{"compound": "TaMo3Au2", "space_group": "Amm2", "method": "HSE06", "remark": "doubtful: the cell and its end members may not have kept one structure", "mixing enthalpy with respect to Fmmm Ta₂Au and Fmmm Mo₂Au [meV per atom]": -51.11}
{"compound": "Ca₂GaSi₃", "space_group": "#25", "method": "r2SCAN", "average volume per atom [Å3/atom]": 20.8}
{"compound": "BeCd3S4", "space_group": "P-43m", "method": "r²SCAN+D4", "average volume per atom [Å3/atom]": 21.9}
{"compound": "NiCu₂", "space_group": "#139", "system": "-1.6% uniaxial strain along [110]", "method": "optPBE-vdW", "average volume per atom [Å3/atom]": 11.7}
{"compound": "BaAgO₂", "space_group": "#63", "method": "HSE06", "remark": "doubtful: it includes the strain energy of another functional's geometry", "E_f [eV atom⁻¹]": -1.17}
{"compound": "InAlBAs₃", "space_group": "#31", "method": "PBEsol", "E_f [eV atom⁻¹]": -0.05}
{"compound": "MgThI₂Br₄", "space_group": "#12", "method": "HSE06+D3(BJ)", "calculated band gap [eV]": 3.98}
{"compound": "hexagonal Mn₃Ge", "system": "+2.4% biaxial strain in the (11-20) plane", "method": "PET-OMat-S (machine-learned potential)", "remark": "without LO-TO splitting", "highest optical phonon frequency at Γ [cm-1]": 282}
{"compound": "MgAgP", "space_group": "P4/nmm", "method": "PET-MAD-S 1.6 (machine-learned potential)", "lowest zone-center optical phonon frequency (negative if imaginary) [cm-1]": 40.67}
{"compound": "NbRh₄Al₅", "space_group": "#123", "method": "PBEsol", "B_0 [GPa]": 196}
{"compound": "NaRb₂N", "space_group": "#5", "method": "PBEsol", "density [g cm⁻³]": 2.954, "mean NN distance [angstrom]": 2.728, "unit-cell edge length a [angstrom]": 9.180, "lattice parameter b [angstrom]": 5.419, "c-axis lattice parameter [angstrom]": 4.699, "lattice parameter β (conventional cell) [deg]": 91.05}
{"compound": "Cs₂PtF₄Cl₂", "space_group": "#139", "system": "+2% uniaxial strain along [001]", "method": "r2SCAN", "static relative permittivity": 6.1}
{"compound": "Ba₂VO₄", "space_group": "#139", "system": "+2% biaxial strain in the (100) plane", "method": "optB86b-vdW+U", "maximum atom-resolved spin moment [μB]": 0.986}
{"compound": "MgZnSeS", "space_group": "I41md", "method": "r2SCAN", "E_f [eV atom⁻¹]": -1.07}
{"compound": "Ta₄AlW₅", "space_group": "#123", "system": "+1% biaxial strain in the (001) plane", "method": "HSE06", "average volume per atom [Å3/atom]": 16.7}
{"compound": "InGaAs2O8", "space_group": "P-1", "system": "on the lattice of InGaSb2O8", "method": "TPSSh", "calculated band gap [eV]": 0.76}
{"compound": "Zr5RuAl4", "space_group": "P4/mmm", "method": "rev-vdW-DF2", "remark": "doubtful: it includes the strain energy of another functional's geometry", "E_f [eV atom⁻¹]": -0.46}
{"compound": "Ga₂NAs", "space_group": "#156", "system": "+1% biaxial strain in the (0001) plane", "method": "PET-MAD-S 1.6 (machine-learned potential)", "energy difference ΔE with respect to the unstrained lattice [meV per atom]": 1.947, "average in-plane normal stress (+ tensile, − compressive) [GPa]": 1.836}
{"compound": "GaAlPSb", "space_group": "#115", "system": "at 6 GPa", "method": "PBEsol", "average volume per atom [Å3/atom]": 22.5}
{"compound": "Ba4Sn2SeS7", "space_group": "P1", "method": "PBEsol", "remark": "doubtful: the cells may differ in a second way, such as a distortion that only some of them made, so their differences needn't come from the stated change", "ε_∞ (isotropic average)": 5.384}
{"compound": "cuprostibite (dicopper antimonide)", "method": "r2SCAN", "electronic density of states near the Fermi level (within about 0.2 eV) [states/eV per atom]": 0.274, "free-carrier plasma energy averaged over all directions [eV]": 6.518, "intraband plasma frequency ω_p (E ∥ ab) [eV]": 6.890, "unscreened plasma frequency along c [eV]": 5.702, "directionally averaged resistivity–mean free path product [10⁻¹⁶ Ω m²]": 11.73, "product of resistivity and electron mean free path in the ab plane [10⁻¹⁶ Ω m²]": 10.77}
{"compound": "PtCuAl₂", "space_group": "#8", "method": "PBEsol", "lowest zone-center optical phonon frequency (negative if imaginary) [cm-1]": 121.3}
{"compound": "Ta2Mo2Se5Te3", "space_group": "P3m1", "method": "optB88-vdW", "net spin moment [μB/atom]": 0.03}
{"compound": "Al₇N₂P₄As", "space_group": "#160", "method": "PET-OMat-S (machine-learned potential)", "Voigt–Reuss–Hill shear modulus [GPa]": 42.71, "Young's modulus (Voigt–Reuss–Hill average) [GPa]": 110.5, "stiffness matrix element C11 [GPa]": 140.0, "stiffness matrix element C12 [GPa]": 62.34, "stiffness matrix element C13 [GPa]": 50.72, "stiffness matrix element C33 [GPa]": 205.0}
{"compound": "Nb6CN5", "space_group": "P-31m", "method": "PBEsol+DMFT", "highest long-lived on-site d-electron moment in the paramagnetic (PM) phase [μB]": 0.067, "largest instantaneous d-shell magnetic moment [μB]": 1.590, "quasiparticle mass enhancement": 1.077}
{"compound": "Pt₃Pd₃Ag₃AlIn₂", "space_group": "#35", "method": "HSE06", "average volume per atom [Å3/atom]": 16.4}
{"compound": "RbAgTe", "space_group": "#187", "method": "vdW-DF3-opt2", "remark": "without LO-TO splitting", "highest optical phonon frequency at Γ [cm-1]": 140}
{"compound": "TiSi₄C₅", "space_group": "#82", "system": "+3.6% biaxial strain in the (001) plane, other dimensions held", "method": "r2SCAN", "mean NN distance [angstrom]": 1.949, "minimum first-shell distance around C [angstrom]": 1.932, "largest C–ligand distance in the first coordination shell [angstrom]": 2.073}
{"compound": "Ta₅Pt₃", "space_group": "#65", "method": "HSE03", "electronic density of states near the Fermi level (within about 0.2 eV) [states/eV per atom]": 0.592}
{"compound": "TaCuPtPd", "space_group": "I-4m2", "method": "LDA", "average volume per atom [Å3/atom]": 14.2}
{"compound": "Ir₅Ni", "space_group": "#123", "method": "r²SCAN+rVV10", "average volume per atom [Å3/atom]": 13.5}
{"compound": "RbCdSbBr₃Cl₃", "space_group": "#1", "method": "HSE06", "calculated band gap [eV]": 3.99}